Task: estimate the PET-OMat-S (machine-learned potential) result for CrCo2 (I4/mmm, tetragonal).
Answer: shear modulus (Hill average) 110.7 GPa, Young's modulus (Hill average) 272.5 GPa, Poisson's ratio (Hill average) 0.231, longitudinal speed of sound in a polycrystal 6.007 km/s, transverse speed of sound in a polycrystal 3.553 km/s and elastic Debye temperature 531.3 K

Task: estimate the DFT-HSE06 result for an ultrathin sheet of BiInBr6 (+1.2% in-plane biaxial strain).
Answer: calculated smallest direct gap 4.091 eV

Task: estimate the DFT-r2SCAN result for Cd5ZnS5Se (P31m, trigonal).
Answer: volume 24.9 Å³/atom

Q: What does GFN1-xTB (tight binding) give for GeSi2 (P3m1, trigonal) (-2.4% (11-20) biaxial strain, out-of-plane dimension fixed) (remark: without LO-TO splitting)?
A: The highest zone-center phonon is 480 cm-1.

Task: estimate the SevenNet-l3i5 (machine-learned potential) result for ordered Sn0.25Ge0.75Se (Pm, monoclinic).
Answer: energy relative to the Cm order 0.966 meV/atom

Task: estimate the PW91+SOC result for a sheet of MoSTe (remark: doubtful).
Answer: ionization potential 4.43 eV

Task: estimate the DFT-PBEsol result for ordered W0.25Mo0.75Si2 (C2/m, monoclinic) ((001)-plane biaxial strain: +1.6%).
Answer: density of states within about 0.4 eV of the Fermi level 0.140 states/eV per atom, energy relative to the unstrained cell 10.64 meV/atom and mean in-plane stress, positive in tension 7.859 GPa

Experimentally, unstrained HfO2 (phase not stated) has a smallest direct gap of 5.9 eV.
Q: What does HSE06@PBE give for HfO2 (P42/nmc, tetragonal) (-3% (110) biaxial strain, out-of-plane dimension fixed)?
A: The calculated smallest direct gap is 6.401 eV.

Q: What does DFT-HSE06 give for a sheet of GeP (+2.25% biaxial strain in its plane)?
A: The ionization potential is 6.08 eV.

Q: What does MACE-MPA-0 (machine-learned potential) give for 4H-Ag (P63/mmc, hexagonal) (+1.5% uniaxial strain parallel to [1-100])?
A: The energy relative to the unstrained cell is 0.911 meV/atom and the uniaxial stress, positive in tension is 1.068 GPa.

Task: estimate the DFT-HSE06 result for ordered Hg0.5Zn0.5S0.875Se0.125 (P3m1, trigonal) (-4.5% [0001] uniaxial strain, lateral dimensions fixed).
Answer: calculated band gap 1.24 eV

Q: What does DFT-PBE give for ordered Ta0.5Nb0.5N (Pmma, orthorhombic) (-0.5% uniaxial strain parallel to [010])?
A: The volume is 10.7 Å³/atom.

Q: What does DFT-PBE give for Co3In4Ga3 (Im-3m, cubic)?
A: The largest spin moment on one atom is 0.690 μB.

Q: What does DFT-PBEsol give for AuIn3 (Pm-3n, cubic)?
A: The formation energy is 0.01 eV/atom.

Task: estimate the DFT (LDA) result for Rb2VPAs (Immm, orthorhombic) (at 4.5 GPa).
Answer: density of states at the Fermi level 0.393 states/eV per atom, spin polarisation near the Fermi level 32.39 % and largest spin moment on one atom 1.960 μB

Task: estimate the MACE-MPA-0 (machine-learned potential) result for Ba2TiPbO6 (Amm2, orthorhombic).
Answer: volume 15.3 Å³/atom

Task: estimate the DFT-PBEsol result for BaSb2 (P21/m, monoclinic).
Answer: formation energy -0.81 eV/atom

Task: estimate the DFT-r2SCAN result for Ru9Pt (P-6m2, hexagonal) (at 4.5 GPa).
Answer: calculated band gap 0.00 eV

Q: What does DFT-r2SCAN give for ordered Sn2Si0.5Ge0.5As4 (Pm, monoclinic)?
A: The density of states within about 0.4 eV of the Fermi level is 0.251 states/eV per atom.

Task: estimate the r²SCAN+rVV10 result for B2NP (P-6m2, hexagonal).
Answer: hole mass (harmonic mean over directions) 0.126 m_e

Q: What does MACE-MPA-0 (machine-learned potential) give for TaTiO4 (Cmmm, orthorhombic) ((100)-plane biaxial strain: -0.75%)?
A: The energy relative to the unstrained cell is 1.674 meV/atom and the mean in-plane stress, positive in tension is -3.229 GPa.

Q: What does DFT-HSE06 give for In2Mn2O7 (Fd-3m, cubic) (alternating spin-up and spin-down (001) planes)?
A: The calculated smallest direct gap is 2.810 eV and the largest spin moment on one atom is 2.967 μB.

Q: What does DFT (LDA) give for NaLaTi2O6 (Fm-3m, cubic) (at 6 GPa)?
A: The calculated smallest direct gap is 1.786 eV.

Q: What does DFT (LDA) give for TiTaW2Mo4 (P4/mmm, tetragonal)?
A: The density of states within about 0.2 eV of the Fermi level is 0.560 states/eV per atom, the shear modulus (Hill average) is 114.1 GPa, the Young's modulus (Hill average) is 301.2 GPa, the elastic constant C11 is 419.8 GPa, the elastic constant C12 is 230.8 GPa and the elastic constant C13 is 181.3 GPa.